Simulation summary

r2SCAN gives nickel arsenide sulfide in Pmn2_1, No. 31 a bulk modulus B of 104 GPa.
r2SCAN predicts that Mn3B4 in Immm has a bulk modulus B of 243 GPa.
r2SCAN gives Ca2Pt3AgGa4 in P-4m2, No. 115 a bulk modulus B of 101 GPa.
r2SCAN gives YFeCo2 in R-3m a bulk modulus B of 127 GPa.
r2SCAN predicts that WFeIr2 in I4/mmm, No. 139 has a bulk modulus B of 309 GPa.
r2SCAN predicts that TiRhSn in P6_3/mmc, No. 194 has a bulk modulus B of 159 GPa.
r2SCAN gives NASICON-type calcium titanium phosphate a bulk modulus B of 70 GPa.
r2SCAN gives Ba8CuSi16 in Pm, No. 6 a bulk modulus B of 34 GPa.
r2SCAN gives Al8C3N4 in R-3m a bulk modulus B of 184 GPa.
r2SCAN predicts that auerbakhite (Tl2MnAs2S5) has a bulk modulus B of 20 GPa.
r2SCAN gives Ti3VFe2 in P4/mmm, No. 123 a bulk modulus B of 162 GPa.
r2SCAN predicts that Rb2Gd4Cu4S9 in C2/m, No. 12 has a bulk modulus B of 58 GPa.
r2SCAN gives Ba2SrZn2 in Cmmm, No. 65 a bulk modulus B of 12 GPa.
r2SCAN+rVV10 gives Ba3SiF in C2/m a bulk modulus B of 18 GPa.
r2SCAN gives CaNi5Ge2 in Immm, No. 71 a bulk modulus B of 133 GPa.
r2SCAN gives MgNbIr2 in P4/mmm a bulk modulus B of 175 GPa.